[DFT-r2SCAN] orthorhombic HfPt₂Zn₂ (Fddd, no. 70): Drude plasma energy ħΩ_p = 2.33 eV, rms electron group velocity at EF = 4.64 ×10⁵ m/s, figure of merit ρ0λ = 44.2 ×10⁻¹⁶ Ω m², minimum plasma frequency = 1.96 eV, maximum plasma frequency = 2.57 eV, ρλ along the most favorable axis = 37.3 ×10⁻¹⁶ Ω m²